Calculated properties

With r2SCAN+D3(BJ), we obtain for a neutral Te-on-Se antisite (site 1 of 3) in Hf3S2Se3Te (Cm) (27-atom cell) an average outward breathing displacement of the defect's nearest neighbours of 0.031 Å and a maximum host-atom displacement of 0.035 Å.
Calculations on a neutral N-site vacancy (site 1 of 5) in W2Ta3N5 (Amm2, orthorhombic) (50-site supercell) with r²SCAN yield an average outward breathing displacement of the defect's nearest neighbours of -0.015 Å and a maximum host-atom displacement of 0.035 Å.
Calculations on a neutral In-on-Nb antisite (site 3 of 4) in Nb15In (Pm-3m) (32-atom cell) with r²SCAN yield an average outward breathing displacement of the defect's nearest neighbours of 0.077 Å and a maximum host-atom displacement of 0.078 Å.
Calculations on a neutral Ir-site vacancy (site 1 of 4) in Ir9FeV2 (P4/mmm, tetragonal) (48-site supercell) with GGA-PBEsol (remark: not the ground state) yield an average outward breathing displacement of the defect's nearest neighbours of -0.024 Å and a maximum host-atom displacement of 0.035 Å.